Computed values

r2SCAN+rVV10 gives SiGe (space group P63/mmc, No. 194) (remark: doubtful: it includes the strain energy of another functional's geometry) a ΔE_f of 0.45 eV per atom.

r²SCAN predicts that Ga4PAs2Sb (space group Cm, No. 8) has a ΔE_f of -0.38 eV per atom.

GGA-PBE predicts that Al2TlP3 (space group I-4m2, No. 119) has a ΔE_f of -0.32 eV per atom.

PBE+D3(BJ)-ATM predicts that GaAlMg14 (space group Amm2, No. 38) (remark: doubtful: it includes the strain energy of another functional's geometry) has a ΔE_f of -0.01 eV per atom.

PBE+D3(BJ) predicts that Ag4C2N3F3 (space group P-62m, No. 189) has a ΔE_f of 0.41 eV per atom.

rev-vdW-DF2 predicts that Ga2B2N3As (space group Pmm2, No. 25) has a ΔE_f of 0.01 eV per atom.

r²SCAN predicts that BiLiO3 (space group R-3c, No. 167) (remark: doubtful: it includes the strain energy of another functional's geometry) has a ΔE_f of -1.35 eV per atom.

GGA-PBE predicts that K4Sb3Br3 (space group Cm, No. 8) has a ΔE_f of -1.06 eV per atom.

GGA-PBEsol gives Sc2InYO6 (space group R32, No. 155) a ΔE_f of -3.03 eV per atom.

GGA-PBEsol gives RuGe (space group P63/mmc, No. 194) (wurtzite-type initial configuration) a ΔE_f of 0.29 eV per atom.

RPBE gives Ba2SbF (space group P4/mmm, No. 123) a ΔE_f of -2.19 eV per atom.

MACE-MPA-0 (machine-learned potential) gives Cd3ZnS4 (space group Pm, No. 6) (P1 ordered phase, 42% dissimilar pairs) a ΔE_f of -0.68 eV per atom.